First-principles data

When Sc2SeS2 in Pm is calculated with r2SCAN, the average volume per atom is 23.0 Å^3/atom.

When VCu$_3$ in Pm$\bar{3}$m, No. 221 is calculated with optB88-vdW, the N(E) within ~0.2 eV of E$_F$ is 0.647 states/eV per atom, the average v$_F$ is 3.693 10⁵ m/s, the spin polarization ratio near the Fermi energy is -10.54 % and the maximum local spin moment is 2.190 μB.